Simulation summary

Task: estimate the PET-OMAD-S (machine-learned potential) result for AuSr8N4 (space group R-3m).
Answer: ΔH_f -0.63 eV per atom